Sc₃CuAu₂Si₃ (space group Amm2) by PBEsol → mean distance from Au to its 12 nearest neighbours 2.861 Å